Simulation summary

Nb2TiSe6 (space group C2/m, No. 12); HSE06+D3(BJ); N(E) within ~0.2 eV of EF: 0.462 states/eV per atom
KAgF5, film with its surfaces parallel to the (100) planes, about 13 Å thick (on the ordered crystal's own axes); LDA; N(E) within ~0.2 eV of EF: 0.078 states/eV per atom